DFT results

Crystal	System	Functional	WF [eV]
intermetallic MgRhZn	thin (001)-oriented layer, ca. 14 Å thick, in the ordered crystal's own setting	HSE06	3.76